Calculated properties

We ran SevenNet-0 (machine-learned potential) on Cu2Cr2O7 (C2/m, No. 12) (remark: doubtful: it relaxed to a cell whose proportions differ from the given one's by over 8%) and found that its lowest ω_opt(Γ) (< 0 if imaginary) is -304.3 cm^-1.
When ZrTi3Co2Si2 (Pm) is calculated with PET-OMat-S (machine-learned potential), the lowest ω_opt(Γ) (< 0 if imaginary) is 112.7 cm^-1.